When a neutral Mg(Sn) center in Mg2YSnN [P4/mmm] (30-site supercell, all Δμ = 0 relative to the elemental phases) is calculated with PBEsol, the formation energy is 2.20 eV.